1. HfZrO4 (HZO) (P2_1/m): r²SCAN ⟨d⟩ from the Zr site to its 7 NNs 2.167 Å
2. silver zirconium fluoride Ag3ZrF7 (Cm): r²SCAN ⟨d⟩ from the Zr site to its 7 NNs 2.071 Å